Calculated properties

crystal; space group; system; method; remark; result
wurtzite gallium nitride; -; Be–Sn complex (Be_Ga–Sn_Ga), charge 0, atom: Sn with 4 N at 2.03 to 2.08 Å, part of the defect; r²SCAN ΔSCF; such values missed their lab check, which had only other elements; "Sn 3d BE shift referenced to the tin-on-gallium defect with charge +1 -0.48 eV; Sn 3d BE shift due to initial-state effects, relative to the Sn-on-Ga defect at q = +1 -0.49 eV; final-state relaxation contribution to the Sn 3d BE shift (reference: Sn on the Ga sublattice at charge +1) 0.01 eV"
monoclinic hafnium oxide; P21/c; Sc–Sn complex (Sc_Hf–Sn_Hf), charge -1, atom: Sn with 7 O at 2.03 to 2.41 Å, part of the defect; HSE06 ΔSCF on r²SCAN geometries; such values missed their lab check, which had only other elements; Sn 3d BE shift referenced to the tin-on-hafnium defect with charge 0 -0.20 eV
diamond cubic silicon; -; Pt–Sn complex (Pt_Si–Sn_Si), charge 0, atom: Sn with 3 Si at 2.56 Å and 1 Pt at 2.58 Å, part of the defect; PBEsol ΔSCF on r²SCAN geometries; "such values missed their lab check, which had only other elements; the ground state's spin is unsure; one k-point can split like atoms by about 0.3 eV; less sure, as charge may have moved towards the hole"; Sn 3d BE shift referenced to the tin-on-silicon defect with charge 0 0.18 eV
alpha-SnO; P4/nmm; Na on Sn's site next to a vacancy of O, charge +1, atom: Sn with 3 O at 2.13 to 2.14 Å, 2.4 Å from the defect; r²SCAN ΔSCF; such values missed their lab check, which had only other elements; "Sn 3d binding energy shift with respect to the pristine bulk 0.16 eV; Sn 3d initial-state CLS vs. defect-free bulk 0.27 eV; screening contribution to the Sn 3d binding-energy shift with respect to the pristine crystal -0.11 eV"